{"formula": "beta-RuP4", "sg": "P-1", "case": "Co substituting for Ru (site 1 of 2), 1 in 6", "xc": "r2SCAN meta-GGA", "net μ_spin per cell [Bohr magnetons]": 1, "largest local spin magnetic moment μ_spin [Bohr magnetons]": 0.832}
{"formula": "ZrTiC2", "sg": "R-3m", "case": "Mg substituting for Ti, 1 in 7", "xc": "DFT (PBEsol)", "length of lattice vector a [Å]": 3.200, "c lattice constant [Å]": 15.49, "average nearest-neighbor distance at the 6-coordinate dopant site [Å]": 2.298, "relative variation of the volume per atom [%]": 1.177}
{"formula": "ScInN2", "sg": "P2/m", "case": "neutral Sc-on-In antisite defect (site 1 of 2), 24-atom cell, μi = μi(pure element)", "xc": "DFT (PBEsol)", "formation enthalpy [eV]": -4.50}
{"formula": "MgAg2", "sg": "Cmcm", "case": "(001) surface, 11.9 Å film", "xc": "DFT (PBEsol)", "N(E) within ~0.2 eV of EF [states/eV per atom]": 0.342}
{"formula": "(110) MnRhP4 surface", "sg": "P2/m", "case": "9.7 Å thick layer", "xc": "PBE+rVV10L", "remark": "doubtful", "electron work function [eV]": 5.08}
{"formula": "(110) C11b MoSi2 surface", "case": "6.8 Å thick layer", "xc": "DFT-LDA", "remark": "doubtful: it includes the strain energy of another functional's geometry", "specific surface energy [J m⁻²]": 2.49}
{"formula": "Ba2MnMoO6", "sg": "I4/mmm", "case": "neutral Ba vacancy, 30-atom cell", "xc": "DFT (PBE)", "average outward relaxation of the first-neighbor shell around the defect [Å]": 0.051, "maximum displacement of a host atom from its unrelaxed position [Å]": 0.300}
{"formula": "(100) Rb2S3 surface", "sg": "Cmc2_1", "case": "7.6 Å thick layer", "xc": "DFT (PBE)", "avg. NN distance rNN [Å]": 2.566, "separation of the film's two opposite outermost atomic planes [Å]": 6.788, "minimum interatomic distance [Å]": 2.081}
{"formula": "chalcopyrite MgSiN2", "sg": "I-42d", "xc": "AM05", "calculated electronic band gap [eV]": 3.38, "expt.": "MgSiN2 (Pna21): band gap 5.6 eV (X-ray emission and absorption)"}
{"formula": "NaAgSc2Te2Se2", "sg": "P4/mmm", "xc": "DFT (PBE)", "N(E) within ~0.4 eV of EF [states/eV per atom]": 0.291, "mixing energy relative to NaAgSc2Te4 and NaAgSc2Se4 in the P4/mmm structure [meV/atom]": 23.22}
{"formula": "Be2MgZn2O5", "sg": "Cm", "xc": "DFT (PBEsol)", "density [g cm⁻³]": 4.386, "avg. NN distance rNN [Å]": 1.760, "length of lattice vector a [Å]": 16.06, "b [Å]": 2.984, "c lattice constant [Å]": 4.138, "lattice parameter β (conventional cell) [degrees]": 104.9}
{"formula": "CdO", "case": "(001)-oriented film, ~7 Å thick, outermost Cd replaced by Cu", "xc": "DFT (PBE)", "N(E) within ~0.2 eV of EF [states/eV per atom]": 0.817, "DOS spin polarization near EF [%]": -19.16, "largest local spin magnetic moment μ_spin [Bohr magnetons]": 0.329}
{"formula": "Ge2SSe", "sg": "Pmc21", "case": "sheet, 3 layers", "xc": "HSE06 hybrid DFT", "remark": "doubtful", "electron affinity χ [eV]": 3.21}
{"formula": "Mg3SbAs", "sg": "C2/m", "xc": "DFT (PBE)", "K0 [GPa]": 46}
{"formula": "MgZnO2", "sg": "P3m1", "xc": "DFT (PBEsol)", "average volume per atom [A^3/atom]": 11.8}
{"formula": "(010) Cd3ZnO4 surface", "sg": "C2/m", "case": "8.2 Å thick layer", "xc": "r2SCAN meta-GGA", "specific surface energy [J m⁻²]": 1.46}
{"formula": "LaLuRh6B4", "sg": "P6/mmm", "xc": "r2SCAN meta-GGA", "average volume per atom [A^3/atom]": 13.3}
{"formula": "HfTi3O8", "sg": "P-4m2", "xc": "DFT (PBE)", "mean high-frequency relative permittivity": 7.305}
{"formula": "W2S3Se", "sg": "Pmn21", "case": "neutral W vacancy (next to 3 S and 3 Se), 24-atom cell, from the pure elements", "xc": "vdW-DF", "remark": "doubtful: it includes the strain energy of another functional's geometry", "formation enthalpy [eV]": 4.24}
{"formula": "HfZrS3Se", "sg": "P3m1", "case": "P on the Se site, 1 of 4 replaced", "xc": "SevenNet-l3i5+D3(BJ) (machine-learned potential)", "substitution energy E_sub [eV]": 1.71}
{"formula": "InAlPAs", "sg": "Pmm2", "case": "Sn on the Al site, 1 of 8 replaced", "xc": "optB88-vdW", "calculated largest eigenvalue gap in the neighborhood of the Fermi level [eV]": 0.870, "calculated energy gap between occupied and unoccupied states [eV]": 0.000}
{"formula": "(10-10) 2H-GaAs surface", "case": "3.5 Å thick layer", "xc": "DFT (PBEsol)", "ionization potential [eV]": 5.32, "expt.": "GaAs (F-43m): ionisation energy 5.47 eV (vacuum-cleaved surface)"}
{"formula": "Ta", "sg": "Im-3m", "case": "W substituting for Ta, 1 in 32", "xc": "DFT (PBEsol)", "substitution energy E_sub [eV]": -0.17}
{"formula": "GeSi15", "sg": "Cm", "xc": "WC", "calculated energy gap between occupied and unoccupied states [eV]": 0.159}
{"formula": "(11-20) Ba2PCl surface", "sg": "R-3m", "case": "11.4 Å thick layer", "xc": "DFT-LDA", "calculated electronic band gap [eV]": 0.65}
{"formula": "Al2Cu", "sg": "P-3m1", "case": "neutral interstitial Cu, 27-atom supercell under +2% (0001) biaxial strain ({111} of the parent cubic lattice)", "xc": "DFT (PBEsol)", "maximum displacement of a host atom from its unrelaxed position [Å]": 0.533}
{"formula": "(001) GeSi3 surface", "sg": "P2/m", "case": "13.4 Å slab, dangling bonds saturated with H", "xc": "r2SCAN meta-GGA", "electron affinity χ [eV]": 3.68}
{"formula": "Ge2Sb4Se3Te5", "sg": "Cm", "case": "sheet, 1 layer", "xc": "DFT-LDA", "remark": "doubtful: it includes the strain energy of another functional's geometry", "enthalpy of formation [eV atom⁻¹]": -0.08}
{"formula": "Sn5S9Se", "sg": "Cm", "case": "atomically thin sheet, 2-layer stack", "xc": "DFT-LDA", "remark": "doubtful", "electron affinity χ [eV]": 5.48}
{"formula": "tetragonal SnO", "case": "N on the O site, biaxial ε∥ = +1.2% on (001), 25% N", "xc": "rev-vdW-DF2", "N(E) within ~0.4 eV of EF [states/eV per atom]": 0.211}
{"formula": "W3MoO12", "sg": "P4mm", "case": "neutral W-site vacancy (site 2 of 3), 32-atom cell, μi = μi(pure element)", "xc": "LAK", "remark": "doubtful: it includes the strain energy of another functional's geometry", "formation enthalpy [eV]": 18.91}
{"formula": "MgZn3O4", "sg": "Pm", "case": "neutral Zn-site vacancy (site 1 of 3), 32-atom cell, μi = μi(pure element)", "xc": "DFT (PBE)", "formation enthalpy [eV]": 5.49}